Simulation summary

At the r2SCAN+rVV10 level, non-crystalline Ta2O5-Bi2O3-TiO2 (molar ratio 66.1:12.5:21.4) (remark: a learned potential made the glass) shows an isochoric specific heat capacity from harmonic phonons at 100 K of 0.132 J g⁻¹ K⁻¹, an isochoric specific heat capacity from harmonic phonons at 150 K of 0.191 J g⁻¹ K⁻¹, an isochoric specific heat capacity from harmonic phonons at 200 K of 0.238 J g⁻¹ K⁻¹, an isochoric specific heat capacity from harmonic phonons at 250 K of 0.273 J g⁻¹ K⁻¹, an isochoric specific heat capacity from harmonic phonons at room temperature of 0.299 J g⁻¹ K⁻¹ and an isochoric specific heat capacity from harmonic phonons at 400 K of 0.334 J g⁻¹ K⁻¹.
According to r2SCAN+rVV10, amorphous Si64Mg36 oxynitride with 29% N (remark: a learned potential made the glass) has an isochoric specific heat capacity from harmonic phonons at 100 K of 0.243 J g⁻¹ K⁻¹, an isochoric specific heat capacity from harmonic phonons at 150 K of 0.413 J g⁻¹ K⁻¹, an isochoric specific heat capacity from harmonic phonons at 200 K of 0.557 J g⁻¹ K⁻¹, an isochoric specific heat capacity from harmonic phonons at 250 K of 0.675 J g⁻¹ K⁻¹, an isochoric specific heat capacity from harmonic phonons at room temperature of 0.772 J g⁻¹ K⁻¹ and an isochoric specific heat capacity from harmonic phonons at 400 K of 0.913 J g⁻¹ K⁻¹.